Computed values

Within PBEsol, NbCo3Si2 (P4/mmm) (on the lattice of NbCo3Ge2) is found to have an average DOS within approximately ±0.2 eV of the Fermi level of 0.690 states/eV per atom, an electron spin polarization in an energy window around EF of 0.99 %, a largest atomic spin magnetic moment of 0.402 μ_B, a magnetocrystalline anisotropy energy E_MCA (positive favors an easy axis) of -0.005 meV atom⁻¹, a Ku of -0.067 MJ/m³ and an orbital magnetic moment of the most magnetic element of 0.012 μ_B. Within PBEsol, tetragonal Hg5Cu4Mn (P4/mmm, No. 123) is found to have an average DOS within approximately ±0.2 eV of the Fermi level of 0.374 states/eV per atom, a largest atomic spin magnetic moment of 3.665 μ_B and an orbital magnetic moment of the most magnetic element of -0.016 μ_B. monoclinic Pt4Ca5 (C2/m, No. 12) (+2.25% biaxial strain in the (001) plane, other dimensions held) was studied in LDA (remark: doubtful: the k-mesh, or the interpolation on it, may be too coarse), where its average DOS within approximately ±0.2 eV of the Fermi level equals 0.290 states/eV per atom. Within optPBE-vdW, monoclinic Pt3Co2Fe (Cm, No. 8) is found to have an average DOS within approximately ±0.2 eV of the Fermi level of 1.032 states/eV per atom, an electron spin polarization in an energy window around EF of -54.16 % and a largest atomic spin magnetic moment of 2.756 μ_B. Within v2-sregTM, tetragonal HfTi3CN3 (P4/mmm, No. 123) is found to have an average DOS within approximately ±0.2 eV of the Fermi level of 0.384 states/eV per atom. orthorhombic Al4NiRu3 (Cmmm, No. 65) was studied in BLYP, where its average DOS within approximately ±0.2 eV of the Fermi level equals 0.492 states/eV per atom. Within r2SCAN, trigonal ZrY2O3 (P-3m1, No. 164) is found to have an average DOS within approximately ±0.2 eV of the Fermi level of 0.382 states/eV per atom. Within HSE06, tetragonal InMn (P4/mmm, No. 123) is found to have an average DOS within approximately ±0.2 eV of the Fermi level of 0.304 states/eV per atom, an electron spin polarization in an energy window around EF of -2.00 %, a Voigt–Reuss–Hill shear modulus of 26.64 GPa, a polycrystalline Young's modulus (Hill) of 69.66 GPa, a c11 of 100.2 GPa and a c12 of 40.30 GPa.